BaAlSn [P-6m2]
functional: r2SCAN, from the optical spectrum
Drude plasma energy ħω_p: 3.35 eV

AgBrF [P4/mmm]
functional: r2SCAN, from the optical spectrum
Drude plasma energy ħω_p: 4.58 eV

Pd$_{2}$Cu$_{2}$Zn$_{3}$Sn [Fmmm], wavelength: 800, thickness: 10
functional: PBEsol, from the optical spectrum
Drude plasma energy ħω_p: 7.25 eV

Mg3Pd3InSb2 [P3m1]
functional: r2SCAN, from the optical spectrum
Drude plasma energy ħω_p: 4.90 eV

Y3GeC [Pm-3m]
functional: r2SCAN+rVV10, from the optical spectrum
Drude plasma energy ħω_p: 3.45 eV

SrPd$_{2}$Sb$_{2}$ [P4/nmm]
functional: r2SCAN, from the optical spectrum
Drude plasma energy ħω_p: 4.07 eV

LuFe2Si2 [I4/mmm], wavelength: 633, thickness: 10
functional: PBEsol, from the optical spectrum
Drude plasma energy ħω_p: 3.77 eV

Li$_{15}$Cu$_{8}$Sn$_{6}$ [P-3]
functional: r2SCAN, from the optical spectrum
Drude plasma energy ħω_p: 4.53 eV